Computed values

DFT (PBEsol) gives RbYS2 (P63/mmc) (+1.5% biaxial strain in the (10-10) plane) an energy relative to the unstrained cell of 3.357 meV/atom and a mean in-plane stress, positive in tension of 1.331 GPa.
PET-OMat-S+D3(BJ) (machine-learned potential) gives Ga3AlAs3Sb (R3m, #160) (+1.2% shear strain between [0001] and [1-100]) an energy relative to the unstrained cell of 0.344 meV/atom and a shear stress of 0.380 GPa.
PET-OMAD-S (machine-learned potential) gives Li2O (Pnma, #62) (-1.2% biaxial strain in the (001) plane) an energy relative to the unstrained cell of 1.200 meV/atom and a mean in-plane stress, positive in tension of -2.131 GPa.
MACE-MPA-0 (machine-learned potential) predicts that Na2Pd3O4 (Immm, #71) (+1% uniaxial strain along [001]) has an energy relative to the unstrained cell of 0.519 meV/atom and a uniaxial stress, positive in tension of 1.304 GPa.
MACE-MPA-0 (machine-learned potential) predicts that MgAl2TiO6 (R3, #146) (-2.4% uniaxial strain along [0001]) has an energy relative to the unstrained cell of 4.761 meV/atom and a uniaxial stress, positive in tension of -6.564 GPa.
r2SCAN+rVV10 gives SrTa2S5O (Cm, #8) (+2% uniaxial strain along [001]) an energy relative to the unstrained cell of 0.979 meV/atom and a uniaxial stress, positive in tension of 0.734 GPa.
SevenNet-l3i5 (machine-learned potential) predicts that Rh3Sn (I4/mmm, #139) (-3% biaxial strain in the (100) plane) has an energy relative to the unstrained cell of 14.41 meV/atom and a mean in-plane stress, positive in tension of -5.485 GPa.
rVV10 gives I2Br (C2, #5) (+3% uniaxial strain along [010], other dimensions held) an energy relative to the unstrained cell of 1.601 meV/atom and a uniaxial stress, positive in tension of 0.410 GPa.
r2SCAN+SOC predicts that CsRb2BiF6 (R3, #146) (+0.5% biaxial strain in the (0001) plane) has an energy relative to the unstrained cell of 0.170 meV/atom and a mean in-plane stress, positive in tension of 0.245 GPa.
DFT (PBEsol) predicts that TaPtGa (F-43m) (-1% uniaxial strain along [110]) has an energy relative to the unstrained cell of 1.271 meV/atom and a uniaxial stress, positive in tension of -2.061 GPa.
r2SCAN+SOC predicts that MgPb3SnS5 (R3m, #160) (-2.4% uniaxial strain along [0001]) has an energy relative to the unstrained cell of 2.889 meV/atom and a uniaxial stress, positive in tension of -1.542 GPa.
DFT-LDA gives AlB2N3 (I-4m2, #119) (+1% biaxial strain in the (001) plane) an energy relative to the unstrained cell of 2.834 meV/atom and a mean in-plane stress, positive in tension of 6.230 GPa.
PET-OMAD-S (machine-learned potential) predicts that Ta3NbRh4In2 (Amm2) (+1.6% biaxial strain in the (010) plane) has an energy relative to the unstrained cell of 6.432 meV/atom and a mean in-plane stress, positive in tension of 3.768 GPa.
MACE-MPA-0 (machine-learned potential) predicts that Ba4BiAsO8 (Cmmm, #65) (-1.5% uniaxial strain along [100]) has an energy relative to the unstrained cell of 1.273 meV/atom and a uniaxial stress, positive in tension of -1.595 GPa.
r2SCAN+D3(BJ) gives ZrS3 (P21/m, #11) (+2.25% uniaxial strain along [100]) an energy relative to the unstrained cell of 3.067 meV/atom and a uniaxial stress, positive in tension of 2.123 GPa.
DFT (PBEsol) gives Mg3BN3 (P63/mmc) (+3% uniaxial strain along [1-100], other dimensions held) an energy relative to the unstrained cell of 5.272 meV/atom and a uniaxial stress, positive in tension of 4.472 GPa.
PET-OMat-S+D3(BJ) (machine-learned potential) gives Bi2S2Se (R-3m, #166) (+1.6% uniaxial strain along [1-100]) an energy relative to the unstrained cell of 1.165 meV/atom and a uniaxial stress, positive in tension of 0.886 GPa.
DFT (PBEsol) predicts that MgZn5S4Se2 (P3m1, #156) (+2% biaxial strain in the (0001) plane) has an energy relative to the unstrained cell of 6.778 meV/atom and a mean in-plane stress, positive in tension of 2.548 GPa.
PET-OMat-S (machine-learned potential) predicts that AlB2-type ScB2 (+0.8% biaxial strain in the (0001) plane) has an energy relative to the unstrained cell of 2.161 meV/atom and a mean in-plane stress, positive in tension of 4.188 GPa.
SevenNet-l3i5 (machine-learned potential) predicts that NbCoNiAl (F-43m) (+2% uniaxial strain along [111]) has an energy relative to the unstrained cell of -0.711 meV/atom and a uniaxial stress, positive in tension of 0.811 GPa.
PET-OMAD-S (machine-learned potential) gives BeHgZnS3 (Imm2, #44) (-0.75% biaxial strain in the (100) plane) an energy relative to the unstrained cell of 0.949 meV/atom and a mean in-plane stress, positive in tension of -1.045 GPa.
Tersoff (force field) predicts that Ge2Si (I41/amd, #141) (+1% biaxial strain in the (110) plane) has an energy relative to the unstrained cell of 2.044 meV/atom and a mean in-plane stress, positive in tension of 1.493 GPa.
r2SCAN meta-GGA gives ZnCd2Se3 (P3m1, #156) (-3% uniaxial strain along [0001], other dimensions held) an energy relative to the unstrained cell of 7.375 meV/atom and a uniaxial stress, positive in tension of -2.977 GPa.
GFN1-xTB (tight binding) gives GaAl2P2As (I-4m2, #119) (+3% uniaxial strain along [110]) an energy relative to the unstrained cell of 4.043 meV/atom and a uniaxial stress, positive in tension of 2.042 GPa.